Computed values

amorphous In-Ga oxide (In:Ga = 1:2), Ga atom (bonded to 4 O; 3.53 Å from the defect) at an O vacancy with one H 2.7 Å away (charge -1; as H on metal; the missing O was bonded to 1 In and 2 Ga; the metals nearest to the vacant site are Ga at 0.8 Å, In at 2.3 Å, Ga at 2.8 Å, Ga at 3.2 Å and Ga at 3.5 Å); r2SCAN (remark: not checked against measurements; a learned potential made the glass; metals trap two of the electrons, and in HSE06 such forms are almost never as stable as charge +1; without the cell's charged background, about 0.2 eV higher per unit of positive charge; with the core hole its sign may differ); ΔEB(Ga 1s, initial state) with respect to the pristine-film Ga average 0.35 eV; defect-induced initial-state shift in the Ga 1s binding energy of the same atom 0.18 eV